Task: estimate the RPBE result for Mg at the Σ3 (112)[1-10] symmetric tilt grain boundary in bcc W (one solute atom per 0.74 nm²) (remark: the same calculation in r2SCAN missed its lab check).
Answer: segregation energy from a substitutional site in bulk W (negative if bound) (most stable site) -0.07 eV